First-principles data

[DFT (r2SCAN)] ZrHfCN(11-20) surface [R3m], 6.5-Å-thick slab: work function φ = 3.3 eV